{"formula": "tetragonal (P42/nmc) HfO2 with In on 6.25% of the cation sites and compensating vacancies on 1.56% of the O sites", "case": "clamped to the polar phase's (111) plane at -2% biaxial strain, in its own lowest orientation, one quasi-random Hf30In2O63 cell", "xc": "r2SCAN+rVV10", "remark": "the tetragonal cell is distorted, and is tetragonal only on average", "average Z*_Born(In) [e]": 3.55, "average Z*_Born(Hf) [e]": 5.08, "average Z*_Born(O) [e]": -2.53}